DFT results

- ZrNH (110) surface (space group F-43m), 8.8 Å film: DFT-PBEsol theoretical electronic band gap 1.38 eV
- ordered CaZn2Ge0.5Si1.5 (space group P-4m2), neutral zinc monovacancy (V_Zn) (site 1 of 3), 30-atom cell: MS-PBEl density of states N(E) averaged over approximately EF ± 0.4 eV 0.236 states/eV per atom